ordered Hf<sub>0.5</sub>Zr<sub>1.5</sub>CSi in Pm, #6
functional: r²SCAN
remark: doubtful: the cell and its end members may not have kept one structure
mixing energy relative to Zr<sub>2</sub>CSi and Hf<sub>2</sub>CSi in the Pmc21 structure: -0.017 meV/atom